DFT results

We ran r2SCAN meta-GGA on gamma′-Co3Ta and found that its density of states at the Fermi level is 0.67 per eV per atom.